Calculated properties

orthorhombic LiN3Si2 (space group Cmc2_1); r²SCAN, static, by perturbation theory; d_powder(ω = 0): 0.97 pm/V; static second-harmonic d coefficient for like polarizations in the most favorable direction: 1.52 pm/V
rhombohedral AlPS2Zn2 (space group R3m); PBE, static, by perturbation theory; d_powder(ω = 0): 11.50 pm/V; largest zero-frequency second-harmonic coefficient d for co-polarized fields: 22.51 pm/V
rhombohedral F6HfHg2 (space group R3m); r²SCAN, static, by perturbation theory; d_powder(ω = 0): 7.19 pm/V; static second-harmonic d coefficient for like polarizations in the most favorable direction: 14.30 pm/V
rhombohedral Cs2O3Pb2 (space group R3m); r²SCAN, static, by perturbation theory; d_powder(ω = 0): 7.14 pm/V; largest zero-frequency second-harmonic coefficient d for co-polarized fields: 9.00 pm/V
orthorhombic Ca2S4Sn (space group Ama2); r²SCAN, static, by perturbation theory; d_powder(ω = 0): 10.04 pm/V; static second-harmonic d coefficient for like polarizations in the most favorable direction: 16.53 pm/V
orthorhombic AsF5Tl2 (space group Fmm2); r²SCAN, static, by perturbation theory; d_powder(ω = 0): 2.05 pm/V; largest zero-frequency second-harmonic coefficient d for co-polarized fields: 3.38 pm/V
hexagonal F6In2Ti (space group P6_3mc); r²SCAN, static, by perturbation theory; d_powder(ω = 0): 0.89 pm/V; static second-harmonic d coefficient for like polarizations in the most favorable direction: 1.63 pm/V
CaNbO3(OH) (space group Cm); r²SCAN, static, by perturbation theory; d_powder(ω = 0): 7.09 pm/V; largest zero-frequency second-harmonic coefficient d for co-polarized fields: 9.34 pm/V
rhombohedral C7O21Pb6Sn (space group R3); r²SCAN, static, by perturbation theory; d_powder(ω = 0): 5.70 pm/V; static second-harmonic d coefficient for like polarizations in the most favorable direction: 8.53 pm/V
rhombohedral BeCl3Li3Te (space group R3m); r²SCAN, static, by perturbation theory; d_powder(ω = 0): 4.12 pm/V; static second-harmonic d coefficient for like polarizations in the most favorable direction: 5.30 pm/V
rhombohedral LiMoNbO6 (space group R3); r²SCAN, static, by perturbation theory; d_powder(ω = 0): 22.89 pm/V; static second-harmonic d coefficient for like polarizations in the most favorable direction: 29.87 pm/V
hexagonal LiPSr (space group P-6m2); r²SCAN, static, by perturbation theory; d_powder(ω = 0): 0.63 pm/V; largest zero-frequency second-harmonic coefficient d for co-polarized fields: 0.92 pm/V
tetragonal K3O4V (space group I-42m); r²SCAN, static, by perturbation theory; d_powder(ω = 0): 1.56 pm/V; largest zero-frequency second-harmonic coefficient d for co-polarized fields: 2.14 pm/V
monoclinic O11PbTa2V2 (space group Cm); r²SCAN, static, by perturbation theory; d_powder(ω = 0): 4.85 pm/V; static second-harmonic d coefficient for like polarizations in the most favorable direction: 8.94 pm/V
NaCdSb3O6 (space group P3); r²SCAN, static, by perturbation theory; d_powder(ω = 0): 19.39 pm/V; static second-harmonic d coefficient for like polarizations in the most favorable direction: 28.57 pm/V
Ca2BiVO6 (space group Cmc21); r²SCAN, static, by perturbation theory; d_powder(ω = 0): 1.88 pm/V; static second-harmonic d coefficient for like polarizations in the most favorable direction: 3.97 pm/V